Computed values

BeCd5Te6 (P3m1), +2.4% biaxial strain in the (11-20) plane by DFT (r2SCAN) → εzz (z normal to the (11-20) plane) -2.296 %
copper(I) cyanide (P6mm), +2.4% biaxial strain in the (11-20) plane by DFT (r2SCAN) → εzz (z normal to the (11-20) plane) -0.995 %
In2Ga4AlSb7 (R3m), +3% biaxial strain in the (11-20) plane by DFT (r2SCAN) → εzz (z normal to the (11-20) plane) -1.532 %
delafossite silver indium oxide, -1% biaxial strain in the (11-20) plane by hybrid DFT (HSE06) → εzz (z normal to the (11-20) plane) 0.859 %
MgHg3Se3Te (P3m1), -1.5% biaxial strain in the (11-20) plane by DFT (r2SCAN) → εzz (z normal to the (11-20) plane) 1.743 %
CuZnAs (P63mc), -4.5% biaxial strain in the (11-20) plane by DFT (r2SCAN) → εzz (z normal to the (11-20) plane) 3.325 %
α-titanium aluminum carbide 312, -3% biaxial strain in the (11-20) plane by DFT (r2SCAN) → εzz (z normal to the (11-20) plane) 1.394 %
Ag4CuIn3 (P3m1), -0.8% biaxial strain in the (11-20) plane by DFT (r2SCAN) → εzz (z normal to the (11-20) plane) 0.935 %